W(NtBu)2(NMe2)2 adsorbed on a free monolayer of WS2, coverage 0.72 per nm², intact by r2SCAN+rVV10 => shortest non-bonded adsorbate H to surface S distance 2.87 Å, maximum adsorption-induced C–H bond length change 0.011 Å